Calculated properties

[LAK on r²SCAN geometries] amorphous ternary oxide containing gallium and zinc in a mole ratio of 1 to 2, O atom (bonded to 3 Zn; 2.98 Å from the defect) at an O vacancy holding one H (charge -1; as H on metal; the missing O was bonded to 1 Ga and 3 Zn; nearest metals Zn at 1.8 Å, Zn at 1.9 Å, Zn at 1.9 Å, Ga at 2.3 Å and Zn at 3.2 Å) (remark: such values missed their lab check; a learned potential made the glass; metals trap two of the electrons, and in HSE06 such forms are almost never as stable as charge +1): nuclear quadrupole coupling constant C_Q of ¹⁷O = 4.25 MHz
[LAK on r²SCAN geometries] amorphous ternary oxide containing indium and zinc in a mole ratio of 2 to 1, O atom (bonded to 1 In and 2 Zn; to 2 In and 2 Zn without the defect; 2.11 Å from the defect) at an O vacancy holding two H (charge 0; as two H on metals; the missing O was bonded to 1 In and 2 Zn; nearest metals Zn at 2.0 Å, In at 2.1 Å, Zn at 2.3 Å, In at 3.4 Å and In at 3.4 Å) (remark: such values missed their lab check; a learned potential made the glass): nuclear quadrupole coupling constant C_Q of ¹⁷O = 4.31 MHz
[LAK on r²SCAN geometries] amorphous In-Ga-Zn-O (In:Ga:Zn = 4:1:1), O atom (bonded to 3 In; 3.45 Å from the defect) at interstitial H (charge -1; as a hydroxyl; nearest metals In at 2.6 Å, In at 2.7 Å, In at 2.8 Å, Zn at 3.2 Å and In at 3.2 Å) (remark: such values missed their lab check; a learned potential made the glass; it may ionize in a larger cell; metals trap two of the electrons, and in HSE06 such forms are almost never as stable as charge +1): nuclear quadrupole coupling constant C_Q of ¹⁷O = 4.49 MHz
[LAK on r²SCAN geometries] amorphous ternary oxide containing gallium and zinc in a mole ratio of 1 to 1, O atom (bonded to 1 Ga and 2 Zn; 3.13 Å from the defect) at interstitial H (charge -1; as H on metal; nearest metals Zn at 1.7 Å, Zn at 1.7 Å, Ga at 2.6 Å, Ga at 3.0 Å and Zn at 3.4 Å) (remark: such values missed their lab check; a learned potential made the glass; the structure isn't a minimum in HSE06; usually not the lowest form at this charge): nuclear quadrupole coupling constant C_Q of ¹⁷O = 4.11 MHz